B1 lithium hydride, gallium incorporated on the lithium sublattice, 1-in-27 replacement
functional: SevenNet-l3i5 (machine-learned potential)
energy of substitution: 1.9 eV